BrLaO [#129], face: (0 0 1) by r2SCAN meta-GGA -> average surface energy of the equilibrium crystal shape 0.22 J/m2, percentage area of the main crystallographic form in the equilibrium habit 79 %, flatness of the crystal's equilibrium form 8.03, degree of elongation of the equilibrium particle shape 1, proportion of the equilibrium crystal habit covered by {001} faces 79 %